Calculated properties

- reaction Rh(EtCp)(cod)(g) + 30 H2O(g) → Rh(s) + 15 CO2(g) + 81/2 H2(g), cod: 1,5-cyclooctadiene: rev-vdW-DF2 (remark: this method missed its lab check, putting depositions too far uphill) electronic reaction energy 14.74 eV, reaction free energy with each gas at 1 bar (200 °C) -5.23 eV, reaction free energy with each gas at 1 bar (300 °C) -7.89 eV, reaction free energy with each gas at 1 bar (400 °C) -10.66 eV
- reaction Mo((CH3)3CN)2(N(CH3)2)2(g) + 8 CH3OH(g) → Mo(s) + 2 HN(CH3)2(g) + 8 HCHO(g) + N2(g) + 8 CH4(g): optB88-vdW//rev-vdW-DF2 (remark: this method missed its lab check, putting depositions too far uphill) electronic reaction energy 4.08 eV, reaction free energy with each gas at 1 bar (200 °C) -3.87 eV, reaction free energy with each gas at 1 bar (300 °C) -5.25 eV, reaction free energy with each gas at 1 bar (400 °C) -6.62 eV
- reaction Ru(acac)2(CO)2(g) + 3 N2H4(g) → Ru(s) + 6 HCN(g) + 6 CO(g) + 10 H2(g), acac: acetylacetonate: optB88-vdW//rev-vdW-DF2 (remark: this method missed its lab check, putting depositions too far uphill) electronic reaction energy 14.94 eV, reaction free energy with each gas at 1 bar (200 °C) -0.24 eV, reaction free energy with each gas at 1 bar (300 °C) -2.79 eV, reaction free energy with each gas at 1 bar (400 °C) -5.35 eV